Computed values

At the SevenNet-l3i5 (machine-learned potential) level, CuPt-ordered GaAlAs2 in R3m (-2.25% uniaxial strain along [0001], other dimensions held) (remark: without LO-TO splitting) shows a highest Γ-point phonon frequency of 344 cm-1.

At the LDA level, ZnCdTe<sub>2</sub> in R3m (remark: without LO-TO splitting) shows a highest Γ-point phonon frequency of 182 cm-1.

According to GGA-PBE, LiAlO<sub>2</sub> (lithium aluminate) in P3m1 (remark: without LO-TO splitting) has a highest Γ-point phonon frequency of 857 cm-1.

At the PET-OMAD-S (machine-learned potential) level, HgSiNAs in P3m1 (remark: without LO-TO splitting) shows a highest Γ-point phonon frequency of 912 cm-1.

At the PET-OMat-S (machine-learned potential) level, NiCuTe<sub>2</sub> in R-3m (remark: without LO-TO splitting) shows a highest Γ-point phonon frequency of 181 cm-1.

At the GGA-PBE level, InBi (indium bismuthide) in Fm-3m (remark: without LO-TO splitting) shows a highest Γ-point phonon frequency of 85 cm-1.

At the GGA-PBE level, GaAlNP in R3m (at 5 GPa) (remark: without LO-TO splitting) shows a highest Γ-point phonon frequency of 679 cm-1.

At the PET-OMAD-S (machine-learned potential) level, Nb<sub>2</sub>HfCN<sub>2</sub> in P3m1 (remark: without LO-TO splitting) shows a highest Γ-point phonon frequency of 638 cm-1.